Simulation summary

## Fe3Pt2Ni (space group P3m1, no. 156)
HSE06 results
density of states within about 0.2 eV of the Fermi energy: 0.362 states/eV per atom
spin polarization near the Fermi level: -33.45 %
maximum site-projected spin moment: 3.387 Bohr magnetons

## Co2Pt2Ni3 (space group R3m)
PBEsol results
density of states within about 0.2 eV of the Fermi energy: 1.262 states/eV per atom
spin polarization near the Fermi level: -71.50 %
maximum site-projected spin moment: 1.796 Bohr magnetons

## KGeO (space group I4/mmm, no. 139), in the unit cell of RbGeO
r2SCAN results
density of states within about 0.2 eV of the Fermi energy: 0.264 states/eV per atom

## TaNiGa (space group P-62m, no. 189)
PBEsol results
density of states within about 0.2 eV of the Fermi energy: 0.475 states/eV per atom
relative total energy (F-43m phase taken as zero): -3.71 meV atom⁻¹

## ZrHfCu (space group P4/nmm)
r2SCAN results
density of states within about 0.2 eV of the Fermi energy: 0.520 states/eV per atom

## Ti3MoAl2 (space group P-3m1, no. 164), uniaxially strained by +1.5% along [0001]
r²SCAN+rVV10 results
remark: doubtful: the average over energy may be far from the value at the Fermi level itself, and can even change the other way
density of states within about 0.2 eV of the Fermi energy: 0.413 states/eV per atom

## HfCu5Au4 (space group C2/m, no. 12)
PBEsol results
density of states within about 0.2 eV of the Fermi energy: 0.333 states/eV per atom

## ordered PbSi1.5Ge1.5C (space group R3m, no. 160)
r2SCAN results
density of states within about 0.2 eV of the Fermi energy: 0.187 states/eV per atom